Within HSE06 + spin-orbit coupling, electrons in HgCdSeS (space group R3m) is found to have a maximum power factor divided by relaxation time at 300 K of 1.0 ×10¹⁰ W/(m K² s), a maximum power factor divided by relaxation time at 600 K of 2.9 ×10¹⁰ W/(m K² s) and a maximum power factor divided by relaxation time at 900 K of 5.3 ×10¹⁰ W/(m K² s).
Within DFT-r2SCAN, CdSSeZn (space group P3m1, No. 156) is found to have a specific heat capacity at constant volume cV (T = 298 K) of 0.324 J g⁻¹ K⁻¹.
Within DFT-r2SCAN, lutetium carbodiimide (Lu2(CN2)3) (space group R32, No. 155) is found to have an ε∞ of 3.65, a phonon contribution to the static permittivity of 4.90, a refractive index of 1.91, a refractive index anisotropy (Δn) of 0.588, a normal-incidence reflectance below the band gap of 0.098 and an electronic polarizability of 18.7 Å³ per formula unit.
Within HSE06 + spin-orbit coupling, conduction electrons in Ag2BaGeS3Se (space group Cm, No. 8) is found to have a Seebeck coefficient (1e+18 cm⁻³ doping, 300 K) of -301 μV/K, a Seebeck coefficient (1e+19 cm⁻³ doping, 300 K) of -127 μV/K and a Seebeck coefficient (1e+20 cm⁻³ doping, 300 K) of -34 μV/K.